We ran r2SCAN on r2SCAN+rVV10 geometries on an O atom (bonded to O, and to Ru of the surface) of intact adsorbed O3 on Ru(0001) with a quarter monolayer of atomic oxygen adsorbed at hcp hollows in a (2×2) arrangement (coverage 0.99 per nm²) (remark: at best metastable, as a reacted form is lower) and found that its Bader charge of O (ground state) is -0.40 e, its Bader charge of O (with the core hole, counting its charge) is -0.29 e and its adsorbate's gain of Bader electrons with the core hole (which overstates the charge transfer) is 0.77.